Calculated properties

Compound  Symmetry  Method  Distance between the nearest rhodium and iridium atoms [Å]  Shortest Ir–Ir distance [Å]  Distance between the nearest iridium and platinum atoms [Å]
RhIr₂Pt intermetallic  Pmm2, No. 25  DFT-r2SCAN  2.66  2.69  2.72